Simulation summary

r2SCAN meta-GGA gives KCuCdF6 (Imma, no. 74) a Cu–F nearest-neighbor distance of 1.87 Å, a Cd–F nearest-neighbor distance of 2.15 Å and a K–F nearest-neighbor distance of 2.83 Å. r2SCAN meta-GGA gives Na2NHSO3 (Pccn, no. 56) a N–H nearest-neighbor distance of 1.02 Å, a S–O nearest-neighbor distance of 1.48 Å and a Na–O nearest-neighbor distance of 2.32 Å. r2SCAN+U gives ZnCrSiO5 (P-1) a Si–O nearest-neighbor distance of 1.62 Å, a Cr–O nearest-neighbor distance of 1.84 Å and a Zn–O nearest-neighbor distance of 1.97 Å. r2SCAN meta-GGA gives Nb2AlB6 (P6/mmm) a first-neighbor distance r(B–B) of 1.75 Å, an Al–B nearest-neighbor distance of 2.38 Å and a Nb–B nearest-neighbor distance of 2.43 Å. r2SCAN+rVV10 gives La8Sb4Te3 (C2/m, no. 12) a La–Sb nearest-neighbor distance of 3.19 Å and a La–Te nearest-neighbor distance of 3.22 Å. r2SCAN meta-GGA predicts that Sr2Cu15Ga2 (R-3m, no. 166) has a first-neighbor distance r(Cu–Cu) of 2.47 Å, a first-neighbor distance r(Ga–Ga) of 2.53 Å and a Sr–Cu nearest-neighbor distance of 3.09 Å. r2SCAN+rVV10 predicts that RbNaSrCl4 (P21/m, no. 11) has a Na–Cl nearest-neighbor distance of 2.58 Å, a Sr–Cl nearest-neighbor distance of 2.89 Å and a Rb–Cl nearest-neighbor distance of 3.16 Å. r2SCAN meta-GGA gives TiMnIrGa (I-4m2, no. 119) a Mn–Ga nearest-neighbor distance of 2.66 Å, a Ti–Ir nearest-neighbor distance of 2.66 Å and a Ti–Mn nearest-neighbor distance of 2.66 Å. r2SCAN+rVV10 predicts that C6H8N2O2S2 (P21/c, no. 14) has a C–H nearest-neighbor distance of 1.09 Å, a C–N nearest-neighbor distance of 1.29 Å, a first-neighbor distance r(C–C) of 1.36 Å, an O–S nearest-neighbor distance of 1.44 Å and a C–S nearest-neighbor distance of 1.72 Å. r2SCAN meta-GGA predicts that MgMnTiS4 (Imma) has a Mg–S nearest-neighbor distance of 2.42 Å, a Ti–S nearest-neighbor distance of 2.45 Å and a Mn–S nearest-neighbor distance of 2.48 Å. r2SCAN meta-GGA predicts that Sr2Co3RuGe4 (P-4m2, no. 115) has a Co–Ge nearest-neighbor distance of 2.37 Å, a Ru–Ge nearest-neighbor distance of 2.38 Å and a Sr–Ge nearest-neighbor distance of 3.28 Å. r2SCAN meta-GGA gives TlC3H2S (P-1, no. 2) a C–H nearest-neighbor distance of 1.08 Å, a first-neighbor distance r(C–C) of 1.39 Å, a C–S nearest-neighbor distance of 1.76 Å and a Tl–S nearest-neighbor distance of 3.01 Å. r2SCAN meta-GGA predicts that Mg3RuPt12 (P4/mmm, no. 123) has a Mg–Pt nearest-neighbor distance of 2.76 Å, a first-neighbor distance r(Pt–Pt) of 2.77 Å and a Ru–Pt nearest-neighbor distance of 2.77 Å. r2SCAN meta-GGA predicts that Nb2V3B6 (Cmmm, no. 65) has a first-neighbor distance r(B–B) of 1.72 Å, a V–B nearest-neighbor distance of 2.22 Å and a Nb–B nearest-neighbor distance of 2.34 Å. r2SCAN meta-GGA predicts that Ca2Ag3Zn2 (C2/m, no. 12) has an Ag–Zn nearest-neighbor distance of 2.69 Å and a Ca–Zn nearest-neighbor distance of 3.00 Å. r2SCAN+rVV10 predicts that Ta2Te2Se (C2/m, no. 12) has a Ta–Se nearest-neighbor distance of 2.70 Å and a Ta–Te nearest-neighbor distance of 2.80 Å. r2SCAN meta-GGA predicts that Mg4Ag3 (I4/mmm, no. 139) has a Mg–Ag nearest-neighbor distance of 2.83 Å. r2SCAN meta-GGA gives Sc4Pd3Ge (R-3m, no. 166) a Sc–Pd nearest-neighbor distance of 2.84 Å and a Sc–Ge nearest-neighbor distance of 2.87 Å. r2SCAN meta-GGA gives MgRh6Ga5 (Immm, no. 71) a Rh–Ga nearest-neighbor distance of 2.57 Å and a Mg–Rh nearest-neighbor distance of 2.64 Å. r2SCAN meta-GGA gives double perovskite Sr2ScReO6 a Re–O nearest-neighbor distance of 1.93 Å, a Sc–O nearest-neighbor distance of 2.06 Å and a Sr–O nearest-neighbor distance of 2.57 Å. r2SCAN+rVV10 gives SbOF3 (P-1, no. 2) a Sb–F nearest-neighbor distance of 1.86 Å and a Sb–O nearest-neighbor distance of 1.90 Å. r2SCAN+U predicts that Ag2PbFeF8 (P2/m) has a Fe–F nearest-neighbor distance of 1.94 Å, an Ag–F nearest-neighbor distance of 2.24 Å and a Pb–F nearest-neighbor distance of 2.45 Å. r2SCAN meta-GGA gives Li7H5O (Cmcm, no. 63) a Li–H nearest-neighbor distance of 1.86 Å and a Li–O nearest-neighbor distance of 1.86 Å. r2SCAN+rVV10 gives Ba4PdP2 (I-42d) a Ba–P nearest-neighbor distance of 3.16 Å and a Ba–Pd nearest-neighbor distance of 3.24 Å.